When Cs2NaP3O9 (space group R3) is calculated with r²SCAN, the bulk modulus is 24 GPa.
We ran r²SCAN on BeCP2 (space group I-42d, No. 122) and found that its bulk modulus is 139 GPa.
When LiAg2AuSi2P4 (space group C2, No. 5) is calculated with r²SCAN, the bulk modulus is 85 GPa.
When Cs2PbGe (space group I41/a) is calculated with r²SCAN, the bulk modulus is 12 GPa.
We ran r²SCAN on Ac2Ti2O7 (space group Imma, No. 74) and found that its bulk modulus is 176 GPa.
We ran r²SCAN on RuP4 (space group P4_12_12, No. 92) and found that its bulk modulus is 157 GPa.
We ran r2SCAN+U on VWO4 (space group Pnc2) and found that its bulk modulus is 221 GPa.
We ran r²SCAN on CaLu3Sc4Ir8 (space group Pm-3m, No. 221) and found that its bulk modulus is 160 GPa.
We ran r²SCAN on MgRh3Al2 (space group P4/mmm, No. 123) and found that its bulk modulus is 177 GPa.
When Y2AlGe2 (space group Immm) is calculated with r²SCAN, the bulk modulus is 85 GPa.
When NiPd3O6 (space group R3, No. 146) is calculated with r2SCAN+U, the bulk modulus is 196 GPa.
When Sr11GaBi6Sb3 (space group Iba2, No. 45) is calculated with r2SCAN+rVV10, the bulk modulus is 34 GPa.
We ran r²SCAN on Al2N3H3 (space group Cmc2_1, No. 36) and found that its bulk modulus is 65 GPa.
When AlHCl2 (space group Immm) is calculated with r2SCAN+rVV10, the bulk modulus is 31 GPa.
We ran r²SCAN on Mg2PbN (space group R-3m, No. 166) and found that its bulk modulus is 69 GPa.
We ran r²SCAN on Fe4Co4Al5Si3 (space group P-43m) and found that its bulk modulus is 229 GPa.
When Mg8Cu2AgIn3 (space group Cmmm, No. 65) is calculated with r²SCAN, the bulk modulus is 54 GPa.
When CuSbI (space group R-3m, No. 166) is calculated with r2SCAN+rVV10, the bulk modulus is 23 GPa.
We ran r²SCAN on BiMgSbTeO8 (space group C2, No. 5) and found that its bulk modulus is 128 GPa.
When LiScPt (space group F-43m, No. 216) is calculated with r²SCAN, the bulk modulus is 76 GPa.
We ran r2SCAN+U on CaV2O4 (space group I4_1/a, No. 88) and found that its bulk modulus is 105 GPa.
We ran r2SCAN+rVV10 on K3Cu5Se5 (space group Cmcm, No. 63) and found that its bulk modulus is 35 GPa.
When Sr3MoO6 (space group P2_1/c, No. 14) is calculated with r²SCAN, the bulk modulus is 103 GPa.
When Ta3Nb3V2Ir8Ge8 (space group Pm) is calculated with r²SCAN, the bulk modulus is 229 GPa.